Relaxed structures from a DFT study of SiH4 adsorbed on Si-terminated tetragonal MoSi2(112) precovered with 9.7 F per nm²

They can include metastable forms and reference structures, such as a clean host or a free molecule. Learned potentials proposed many of the starting structures, and made any amorphous part.

A slab (F12H4Mo24Si61), relaxed in rev-vdW-DF2 with the first 48 atoms held:
101
Lattice="12.8556 0 0 -3.222 9.6417 0 0 0 25" pbc="T T F"
Si 3.178 3.18 6
Si 9.606 3.18 6
Si -0.039 6.394 6
Si 6.389 6.394 6
Si 3.172 9.608 6
Si 9.6 9.608 6
Si 5.609 2.397 6.673
Si 12.036 2.397 6.673
Si 2.392 5.611 6.673
Si 8.82 5.611 6.673
Si -0.825 8.825 6.673
Si 5.603 8.825 6.673
Mo 1.581 1.583 7.321
Mo 8.009 1.583 7.321
Mo 4.793 4.797 7.321
Mo 11.22 4.797 7.321
Mo 1.576 8.011 7.321
Mo 8.004 8.011 7.321
Si 3.982 0.769 7.968
Si 10.41 0.769 7.968
Si 0.765 3.983 7.968
Si 7.193 3.983 7.968
Si 3.977 7.197 7.968
Si 10.404 7.197 7.968
Si 3.196 3.199 8.641
Si 9.624 3.199 8.641
Si -0.02 6.413 8.641
Si 6.407 6.413 8.641
Si 3.191 9.627 8.641
Si 9.619 9.627 8.641
Mo 5.597 2.385 9.289
Mo 12.024 2.385 9.289
Mo 2.38 5.599 9.289
Mo 8.808 5.599 9.289
Mo -0.836 8.813 9.289
Mo 5.591 8.813 9.289
Si 1.57 1.571 9.937
Si 7.997 1.571 9.937
Si 4.781 4.785 9.937
Si 11.209 4.785 9.937
Si 1.564 7.999 9.937
Si 7.992 7.999 9.937
Si 4 0.787 10.609
Si 10.428 0.787 10.609
Si 0.784 4.001 10.609
Si 7.212 4.001 10.609
Si 3.995 7.215 10.609
Si 10.423 7.215 10.609
Mo 3.2 3.199 11.245
Mo 9.605 3.177 11.231
Mo -0.033 6.393 11.224
Mo 6.388 6.398 11.218
Mo 3.173 9.623 11.26
Mo 9.625 9.62 11.28
Si 5.61 2.392 11.878
Si 2.387 5.617 11.851
Si 5.594 8.826 11.851
Si 12.035 2.384 11.962
Si 8.812 5.61 11.965
Si -0.847 8.815 12.009
Si 1.652 1.64 12.52
Si 11.221 4.795 12.653
Si 7.953 7.947 12.671
Si 1.568 8.007 12.717
Si 8.003 1.581 12.759
Si 4.771 4.787 12.761
Mo 10.425 0.775 13.13
Mo 0.824 4.02 13.139
Mo 3.994 7.212 13.115
Mo 4.037 0.819 13.164
Mo 7.197 4.021 13.18
Mo -2.396 7.253 13.246
Si -0.018 6.299 13.742
Si 9.571 3.315 13.759
Si 6.344 6.419 13.782
Si 3.174 9.568 13.834
Si 3.141 3.134 13.853
Si 9.428 9.481 13.861
Si 2.559 5.581 14.44
Si 5.666 2.492 14.484
Si 5.689 8.856 14.471
F 0.624 0.801 14.954
Si 11.272 2.119 14.966
F -0.27 3.175 15.008
F -0.142 9.492 15.11
F 9.315 6.111 15.178
Si -1.145 8.164 15.348
Si 8.081 4.98 15.389
H 2.674 2.662 16.007
F 5.573 2.393 16.1
F 2.474 5.561 16.056
F 5.633 8.795 16.081
F -0.083 7.219 16.157
F 7.087 5.804 16.37
F 11.073 1.941 16.533
F 8.75 3.985 16.47
F -2.085 8.548 16.586
Si 2.513 2.566 17.512
H 1.092 2.884 17.819
H 2.848 1.169 17.899
H 3.443 3.544 18.131

A slab (F12H4Mo24Si61), relaxed in rev-vdW-DF2 with the first 48 atoms held:
101
Lattice="12.8556 0 0 -3.222 9.6417 0 0 0 25" pbc="T T F"
Si 3.178 3.18 6
Si 9.606 3.18 6
Si -0.039 6.394 6
Si 6.389 6.394 6
Si 3.172 9.608 6
Si 9.6 9.608 6
Si 5.609 2.397 6.673
Si 12.036 2.397 6.673
Si 2.392 5.611 6.673
Si 8.82 5.611 6.673
Si -0.825 8.825 6.673
Si 5.603 8.825 6.673
Mo 1.581 1.583 7.321
Mo 8.009 1.583 7.321
Mo 4.793 4.797 7.321
Mo 11.22 4.797 7.321
Mo 1.576 8.011 7.321
Mo 8.004 8.011 7.321
Si 3.982 0.769 7.968
Si 10.41 0.769 7.968
Si 0.765 3.983 7.968
Si 7.193 3.983 7.968
Si 3.977 7.197 7.968
Si 10.404 7.197 7.968
Si 3.196 3.199 8.641
Si 9.624 3.199 8.641
Si -0.02 6.413 8.641
Si 6.407 6.413 8.641
Si 3.191 9.627 8.641
Si 9.619 9.627 8.641
Mo 5.597 2.385 9.289
Mo 12.024 2.385 9.289
Mo 2.38 5.599 9.289
Mo 8.808 5.599 9.289
Mo -0.836 8.813 9.289
Mo 5.591 8.813 9.289
Si 1.57 1.571 9.937
Si 7.997 1.571 9.937
Si 4.781 4.785 9.937
Si 11.209 4.785 9.937
Si 1.564 7.999 9.937
Si 7.992 7.999 9.937
Si 4 0.787 10.609
Si 10.428 0.787 10.609
Si 0.784 4.001 10.609
Si 7.212 4.001 10.609
Si 3.995 7.215 10.609
Si 10.423 7.215 10.609
Mo 3.198 3.191 11.247
Mo 9.603 3.173 11.235
Mo 6.38 6.396 11.222
Mo -0.021 6.411 11.288
Mo 3.177 9.628 11.25
Mo 9.63 9.614 11.299
Si 5.616 2.393 11.873
Si 2.377 5.61 11.877
Si 5.588 8.823 11.852
Si 12.04 2.367 11.967
Si 8.789 5.608 11.953
Si -0.84 8.819 12.016
Si 1.641 1.629 12.526
Si 11.165 4.73 12.595
Si 1.618 8.053 12.577
Si 4.779 4.779 12.746
Si 7.938 7.94 12.677
Si 7.993 1.569 12.763
Mo 10.413 0.768 13.129
Mo 0.834 4.01 13.147
Mo 3.987 7.211 13.121
Mo 4.047 0.829 13.151
Mo 7.195 4.018 13.185
Mo -2.406 7.244 13.236
Si 3.175 3.111 13.846
Si 9.551 3.283 13.774
Si -0.198 6.115 13.798
Si 6.336 6.414 13.79
Si 3.162 9.546 13.835
Si 9.389 9.463 13.88
Si 2.725 5.445 14.447
Si 5.72 2.448 14.49
Si 5.682 8.854 14.473
Si 11.247 2.102 14.976
F -0.256 3.098 15.033
F 3.065 0.009 15.086
Si -1.062 8.248 15.126
F 0.516 0.615 15.15
F 9.327 6.129 15.153
Si 8.09 4.999 15.379
F 0.349 7.304 15.438
H 2.678 2.619 16.045
F 5.616 2.327 16.104
F 2.586 5.473 16.061
F 5.621 8.794 16.084
F 7.111 5.836 16.366
F 11.013 1.929 16.54
F 8.767 4.016 16.468
F -1.665 8.227 16.598
Si 2.461 2.578 17.541
H 1.08 3.071 17.799
H 2.609 1.161 17.971
H 3.481 3.448 18.18

A slab (F12H4Mo24Si61), relaxed in rev-vdW-DF2 with the first 48 atoms held:
101
Lattice="12.8556 0 0 -3.222 9.6417 0 0 0 25" pbc="T T F"
Si 3.178 3.18 6
Si 9.606 3.18 6
Si -0.039 6.394 6
Si 6.389 6.394 6
Si 3.172 9.608 6
Si 9.6 9.608 6
Si 5.609 2.397 6.673
Si 12.036 2.397 6.673
Si 2.392 5.611 6.673
Si 8.82 5.611 6.673
Si -0.825 8.825 6.673
Si 5.603 8.825 6.673
Mo 1.581 1.583 7.321
Mo 8.009 1.583 7.321
Mo 4.793 4.797 7.321
Mo 11.22 4.797 7.321
Mo 1.576 8.011 7.321
Mo 8.004 8.011 7.321
Si 3.982 0.769 7.968
Si 10.41 0.769 7.968
Si 0.765 3.983 7.968
Si 7.193 3.983 7.968
Si 3.977 7.197 7.968
Si 10.404 7.197 7.968
Si 3.196 3.199 8.641
Si 9.624 3.199 8.641
Si -0.02 6.413 8.641
Si 6.407 6.413 8.641
Si 3.191 9.627 8.641
Si 9.619 9.627 8.641
Mo 5.597 2.385 9.289
Mo 12.024 2.385 9.289
Mo 2.38 5.599 9.289
Mo 8.808 5.599 9.289
Mo -0.836 8.813 9.289
Mo 5.591 8.813 9.289
Si 1.57 1.571 9.937
Si 7.997 1.571 9.937
Si 4.781 4.785 9.937
Si 11.209 4.785 9.937
Si 1.564 7.999 9.937
Si 7.992 7.999 9.937
Si 4 0.787 10.609
Si 10.428 0.787 10.609
Si 0.784 4.001 10.609
Si 7.212 4.001 10.609
Si 3.995 7.215 10.609
Si 10.423 7.215 10.609
Mo 3.201 3.201 11.248
Mo 9.606 3.178 11.229
Mo -0.033 6.392 11.226
Mo 6.388 6.398 11.217
Mo 3.171 9.622 11.258
Mo 9.625 9.621 11.28
Si 5.614 2.389 11.877
Si 2.386 5.621 11.852
Si 5.594 8.826 11.85
Si 12.033 2.384 11.961
Si 8.812 5.611 11.964
Si -0.846 8.814 12.01
Si 1.648 1.638 12.517
Si 11.219 4.794 12.654
Si 7.952 7.948 12.673
Si 1.571 8.01 12.722
Si 7.998 1.578 12.764
Si 4.776 4.793 12.755
Mo 10.422 0.776 13.13
Mo 0.824 4.019 13.14
Mo 3.995 7.214 13.112
Mo 4.037 0.82 13.165
Mo 7.197 4.021 13.178
Mo -2.395 7.254 13.247
Si -0.018 6.299 13.743
Si 3.151 3.147 13.819
Si 9.569 3.313 13.757
Si 6.343 6.425 13.783
Si 9.424 9.48 13.863
Si 3.164 9.566 13.862
Si 2.556 5.59 14.445
Si 5.672 2.49 14.483
Si 5.651 8.889 14.467
F 0.618 0.8 14.956
Si 11.27 2.115 14.969
F -0.276 3.173 15.013
F -0.152 9.512 15.109
F 9.319 6.111 15.175
Si -1.14 8.174 15.345
Si 8.08 4.984 15.386
F 5.566 2.41 16.099
F 2.478 5.557 16.058
F -0.057 7.245 16.149
F 5.609 8.809 16.081
H 2.623 9.121 16.091
F 7.09 5.814 16.366
F 11.057 1.94 16.535
F 8.742 3.985 16.469
F -2.082 8.536 16.587
Si 2.613 9.136 17.605
H 1.25 9.553 18.032
H 6.862 0.468 18.057
H 2.925 7.756 18.063

A slab (F12H4Mo24Si61), relaxed in rev-vdW-DF2 with the first 48 atoms held:
101
Lattice="12.8556 0 0 -3.222 9.6417 0 0 0 25" pbc="T T F"
Si 3.178 3.18 6
Si 9.606 3.18 6
Si -0.039 6.394 6
Si 6.389 6.394 6
Si 3.172 9.608 6
Si 9.6 9.608 6
Si 5.609 2.397 6.673
Si 12.036 2.397 6.673
Si 2.392 5.611 6.673
Si 8.82 5.611 6.673
Si -0.825 8.825 6.673
Si 5.603 8.825 6.673
Mo 1.581 1.583 7.321
Mo 8.009 1.583 7.321
Mo 4.793 4.797 7.321
Mo 11.22 4.797 7.321
Mo 1.576 8.011 7.321
Mo 8.004 8.011 7.321
Si 3.982 0.769 7.968
Si 10.41 0.769 7.968
Si 0.765 3.983 7.968
Si 7.193 3.983 7.968
Si 3.977 7.197 7.968
Si 10.404 7.197 7.968
Si 3.196 3.199 8.641
Si 9.624 3.199 8.641
Si -0.02 6.413 8.641
Si 6.407 6.413 8.641
Si 3.191 9.627 8.641
Si 9.619 9.627 8.641
Mo 5.597 2.385 9.289
Mo 12.024 2.385 9.289
Mo 2.38 5.599 9.289
Mo 8.808 5.599 9.289
Mo -0.836 8.813 9.289
Mo 5.591 8.813 9.289
Si 1.57 1.571 9.937
Si 7.997 1.571 9.937
Si 4.781 4.785 9.937
Si 11.209 4.785 9.937
Si 1.564 7.999 9.937
Si 7.992 7.999 9.937
Si 4 0.787 10.609
Si 10.428 0.787 10.609
Si 0.784 4.001 10.609
Si 7.212 4.001 10.609
Si 3.995 7.215 10.609
Si 10.423 7.215 10.609
Mo 3.2 3.192 11.248
Mo 9.603 3.172 11.234
Mo 6.379 6.395 11.223
Mo 3.177 9.628 11.247
Mo -0.02 6.412 11.293
Mo 9.629 9.613 11.301
Si 5.62 2.394 11.87
Si 2.376 5.613 11.879
Si 5.592 8.821 11.851
Si 12.04 2.366 11.972
Si 8.789 5.608 11.952
Si -0.842 8.82 12.019
Si 1.637 1.627 12.522
Si 11.168 4.731 12.596
Si 1.621 8.055 12.567
Si 4.782 4.783 12.746
Si 7.936 7.94 12.68
Si 7.993 1.569 12.76
Mo 4.051 0.831 13.148
Mo 10.411 0.769 13.132
Mo 0.834 4.014 13.148
Mo 3.987 7.212 13.121
Mo 7.196 4.016 13.183
Mo -2.408 7.244 13.239
Si 3.183 3.117 13.813
Si 9.552 3.286 13.77
Si -0.194 6.12 13.811
Si 6.339 6.425 13.797
Si 3.154 9.55 13.829
Si 9.376 9.456 13.9
Si 5.72 2.456 14.492
Si 2.734 5.437 14.454
Si 5.63 8.9 14.471
Si 11.243 2.108 14.979
F -0.258 3.095 15.046
F 3.091 0.008 15.09
F 0.56 0.623 15.126
Si -1.06 8.266 15.102
F 9.327 6.112 15.155
F 0.373 7.282 15.35
Si 8.088 4.984 15.379
F 5.609 2.342 16.102
F 2.61 5.442 16.065
F 5.52 8.842 16.08
F 7.098 5.808 16.369
H 8.351 8.517 16.438
F 10.989 1.939 16.541
F 8.764 4 16.467
F -1.582 8.21 16.603
Si 8.428 8.442 17.934
H 9.08 7.158 18.308
H 9.24 9.591 18.419
H 7.052 8.507 18.491

A slab (F12H4Mo24Si61), relaxed in rev-vdW-DF2 with the first 48 atoms held:
101
Lattice="12.8556 0 0 -3.222 9.6417 0 0 0 25" pbc="T T F"
Si 3.178 3.18 6
Si 9.606 3.18 6
Si -0.039 6.394 6
Si 6.389 6.394 6
Si 3.172 9.608 6
Si 9.6 9.608 6
Si 5.609 2.397 6.673
Si 12.036 2.397 6.673
Si 2.392 5.611 6.673
Si 8.82 5.611 6.673
Si -0.825 8.825 6.673
Si 5.603 8.825 6.673
Mo 1.581 1.583 7.321
Mo 8.009 1.583 7.321
Mo 4.793 4.797 7.321
Mo 11.22 4.797 7.321
Mo 1.576 8.011 7.321
Mo 8.004 8.011 7.321
Si 3.982 0.769 7.968
Si 10.41 0.769 7.968
Si 0.765 3.983 7.968
Si 7.193 3.983 7.968
Si 3.977 7.197 7.968
Si 10.404 7.197 7.968
Si 3.196 3.199 8.641
Si 9.624 3.199 8.641
Si -0.02 6.413 8.641
Si 6.407 6.413 8.641
Si 3.191 9.627 8.641
Si 9.619 9.627 8.641
Mo 5.597 2.385 9.289
Mo 12.024 2.385 9.289
Mo 2.38 5.599 9.289
Mo 8.808 5.599 9.289
Mo -0.836 8.813 9.289
Mo 5.591 8.813 9.289
Si 1.57 1.571 9.937
Si 7.997 1.571 9.937
Si 4.781 4.785 9.937
Si 11.209 4.785 9.937
Si 1.564 7.999 9.937
Si 7.992 7.999 9.937
Si 4 0.787 10.609
Si 10.428 0.787 10.609
Si 0.784 4.001 10.609
Si 7.212 4.001 10.609
Si 3.995 7.215 10.609
Si 10.423 7.215 10.609
Mo 3.2 3.199 11.245
Mo 9.605 3.177 11.231
Mo -0.033 6.393 11.224
Mo 6.388 6.398 11.218
Mo 3.173 9.623 11.26
Mo 9.625 9.62 11.28
Si 5.61 2.392 11.878
Si 2.387 5.617 11.851
Si 5.594 8.826 11.851
Si 12.035 2.384 11.962
Si 8.812 5.61 11.965
Si -0.847 8.815 12.009
Si 1.652 1.64 12.52
Si 11.221 4.796 12.653
Si 7.953 7.948 12.671
Si 1.567 8.007 12.719
Si 8.004 1.581 12.759
Si 4.771 4.788 12.762
Mo 10.424 0.775 13.13
Mo 0.824 4.02 13.139
Mo 3.994 7.212 13.115
Mo 4.037 0.819 13.164
Mo 7.197 4.021 13.18
Mo -2.397 7.253 13.246
Si -0.017 6.301 13.742
Si 9.571 3.314 13.758
Si 6.344 6.418 13.782
Si 3.174 9.567 13.834
Si 3.14 3.134 13.853
Si 9.428 9.48 13.861
Si 2.556 5.583 14.44
Si 5.665 2.493 14.484
Si 5.691 8.854 14.471
F 0.626 0.802 14.952
Si 11.271 2.118 14.966
F -0.27 3.175 15.008
F -0.141 9.491 15.11
F 9.316 6.112 15.177
Si -1.145 8.164 15.348
Si 8.082 4.98 15.388
H 2.68 2.667 16.012
F 5.574 2.394 16.1
F 2.473 5.564 16.055
F 5.633 8.793 16.082
F -0.084 7.218 16.158
F 7.088 5.804 16.37
F 11.071 1.942 16.533
F 8.751 3.984 16.469
F -2.085 8.549 16.586
Si 2.513 2.564 17.515
H 1.088 2.872 17.815
H 2.857 1.17 17.9
H 3.432 3.548 18.142

A slab (F12H4Mo24Si61), relaxed in rev-vdW-DF2 with the first 48 atoms held:
101
Lattice="12.8556 0 0 -3.222 9.6417 0 0 0 25" pbc="T T F"
Si 3.178 3.18 6
Si 9.606 3.18 6
Si -0.039 6.394 6
Si 6.389 6.394 6
Si 3.172 9.608 6
Si 9.6 9.608 6
Si 5.609 2.397 6.673
Si 12.036 2.397 6.673
Si 2.392 5.611 6.673
Si 8.82 5.611 6.673
Si -0.825 8.825 6.673
Si 5.603 8.825 6.673
Mo 1.581 1.583 7.321
Mo 8.009 1.583 7.321
Mo 4.793 4.797 7.321
Mo 11.22 4.797 7.321
Mo 1.576 8.011 7.321
Mo 8.004 8.011 7.321
Si 3.982 0.769 7.968
Si 10.41 0.769 7.968
Si 0.765 3.983 7.968
Si 7.193 3.983 7.968
Si 3.977 7.197 7.968
Si 10.404 7.197 7.968
Si 3.196 3.199 8.641
Si 9.624 3.199 8.641
Si -0.02 6.413 8.641
Si 6.407 6.413 8.641
Si 3.191 9.627 8.641
Si 9.619 9.627 8.641
Mo 5.597 2.385 9.289
Mo 12.024 2.385 9.289
Mo 2.38 5.599 9.289
Mo 8.808 5.599 9.289
Mo -0.836 8.813 9.289
Mo 5.591 8.813 9.289
Si 1.57 1.571 9.937
Si 7.997 1.571 9.937
Si 4.781 4.785 9.937
Si 11.209 4.785 9.937
Si 1.564 7.999 9.937
Si 7.992 7.999 9.937
Si 4 0.787 10.609
Si 10.428 0.787 10.609
Si 0.784 4.001 10.609
Si 7.212 4.001 10.609
Si 3.995 7.215 10.609
Si 10.423 7.215 10.609
Mo 3.2 3.199 11.245
Mo 9.605 3.177 11.232
Mo -0.033 6.394 11.226
Mo 6.387 6.397 11.215
Mo 3.171 9.623 11.264
Mo 9.626 9.621 11.278
Si 5.619 2.386 11.881
Si 2.385 5.622 11.852
Si 5.588 8.831 11.853
Si 12.034 2.385 11.962
Si 8.814 5.608 11.963
Si -0.845 8.815 12.008
Si 1.649 1.637 12.514
Si 4.771 4.79 12.75
Si 11.218 4.794 12.656
Si 7.954 7.949 12.661
Si 1.57 8.01 12.725
Si 8.004 1.578 12.773
Mo 10.427 0.773 13.13
Mo 0.822 4.021 13.14
Mo 3.996 7.21 13.114
Mo 4.036 0.821 13.165
Mo 7.2 4.023 13.185
Mo -2.399 7.255 13.243
Si -0.02 6.302 13.744
Si 3.141 3.148 13.813
Si 9.571 3.303 13.761
Si 6.349 6.402 13.772
Si 9.431 9.482 13.859
Si 3.179 9.566 13.851
Si 2.548 5.598 14.45
Si 5.61 2.552 14.49
Si 5.769 8.778 14.468
F 0.628 0.806 14.947
Si 11.276 2.11 14.973
F -0.275 3.174 15.011
F 9.328 6.167 15.131
F -0.145 9.504 15.115
Si -1.141 8.173 15.346
Si 8.118 5.008 15.377
F 5.41 2.517 16.096
F 2.478 5.552 16.059
F -0.075 7.226 16.146
F 5.763 8.634 16.075
H 7.981 1.51 16.426
F 7.115 5.819 16.358
F 11.078 1.93 16.539
F 8.857 4.08 16.471
F -2.093 8.537 16.578
H 6.587 0.07 17.772
Si 7.624 1.141 17.831
H 8.84 0.641 18.526
H 7.08 2.339 18.524
